one F atom replacing one O atom in amorphous In-Ga-Zn oxide (In:Ga:Zn atomic ratio 1:1:2); HISS (remark: a learned potential made the glass; not checked against measurements); standard deviation over sites of the Fermi level, counted upwards from the conduction band minimum, at which the ion takes two electrons and parts into a neutral O vacancy and a distant ion (charge +1): 0.24 eV
one Cl atom replacing one O atom in amorphous In-Ga-Zn oxide (In:Ga:Zn atomic ratio 3:2:1); DD-PBE0 (remark: a learned potential made the glass; not checked against measurements; some of the neutral vacancies are shallow in r2SCAN, and may ionise in a larger cell); standard deviation over sites of the Fermi level, counted upwards from the conduction band minimum, at which the ion takes two electrons and parts into a neutral O vacancy and a distant ion (charge +1): 0.30 eV
one F atom replacing one O atom in amorphous In-Ga-Zn oxide (In:Ga:Zn atomic ratio 3:1:1); HSE06 (relaxed in HSE06) (remark: a learned potential made the glass; not checked against measurements; the sites that gave a value needn't be typical; some of the neutral vacancies are shallow in r2SCAN, and may ionise in a larger cell); standard deviation over sites of the Fermi level, counted upwards from the conduction band minimum, at which the ion takes two electrons and parts into a neutral O vacancy and a distant ion (charge +1): 0.30 eV